Simulation summary

Calculations on Zn3SnCd6S2Te8 (P1) with HSE06 yield a theoretical lowest direct band-gap energy E_dir of 1.640 eV.
Calculations on Na2H11PO8 (Pmn2_1) (+3% uniaxial strain along [100]) with OFR2 yield a theoretical lowest direct band-gap energy E_dir of 5.332 eV.